## KNaGe7 in P3m1, (11-20) surface, 6.3 Å film
PET-OMAD-S (machine-learned potential) results
surface energy: 0.4 J/m²